Simulation summary

compound, space group, functional, result
CsLiNpO3, Cmcm, r2SCAN+U, closest Li–O contact distance 1.92 Å; closest Np–O contact distance 2.27 Å; closest Cs–O contact distance 3.22 Å
Ca4GeP, "P4/mmm, No. 123", DFT-r2SCAN, Ca-site V_zz -1.01 ×10²¹ V/m²; asymmetry parameter of the electric field gradient at Ca 0.73; abs(C_Q) for Ca 0.998 MHz; highest nuclear quadrupole resonance frequency of calcium 0.202 MHz; Ge-site V_zz 0.99 ×10²¹ V/m²; asymmetry parameter of the electric field gradient at Ge 0.00
Ni2ZnSi, "P4/mmm, No. 123", DFT-r2SCAN, formation energy -0.39 eV atom⁻¹
Sc2Rh3Al, "Cmmm, No. 65", DFT-r2SCAN, C44 76.4 GPa; C55 69.3 GPa; C66 98.2 GPa
CrTa2O5N, "P21, No. 4", r2SCAN+U, m_e* along b 0.78 m_e; electron effective mass along [100] 0.78 m_e; m_e*[001] 1.1 m_e
CaLaAu, P-62m, DFT-r2SCAN, formation energy -0.57 eV atom⁻¹
Mg7Ga2Al2, "P-1, No. 2", DFT-r2SCAN, g(E_F) 0.34 per eV per atom
VRu2Pt, "P4/mmm, No. 123", DFT-r2SCAN, "resistivity × MFP, worst axis 9.06 ×10⁻¹⁶ Ω m²"
C9H10AsNO4, "P-1, No. 2", r2SCAN+rVV10, effective hole mass along a direction tilted 8° from the c axis 6.8 m_e
Au2AlSn2, "Cmc21, No. 36", DFT-r2SCAN, formation energy -0.14 eV atom⁻¹
MgInGa, "Amm2, No. 38", DFT-r2SCAN, shear modulus 11.8 GPa; Young's modulus E 32.9 GPa; Poisson's coefficient ν 0.39; theoretical density 5.50 g/cm³; bulk modulus 50.4 GPa; universal anisotropy index (5G_V/G_R + K_V/K_R − 6) 0.53
Li2Ga2Te3Se, "C2, No. 5", DFT-HSE06, calculated band gap E_g 2.65 eV